DFT results

[DFT-HSE06] Bi2Se3, sheet: calculated band gap = 1.48 eV
[vdW-DF-cx] tetragonal Pb3SnRu2O9 (P4/mmm): density of states within about 0.4 eV of the Fermi level = 0.397 states/eV per atom, spin polarisation near the Fermi level = -15.35 %, largest spin moment on one atom = 1.179 μB
[GW (G₀W₀@PBE)] tetragonal SrHfS3 (P4mm): calculated smallest direct gap = 2.106 eV
[EAM (force field)] trigonal Co5Ag6Cu (P3m1), -3.6% (10-10) biaxial strain: volume = 13.9 Å³/atom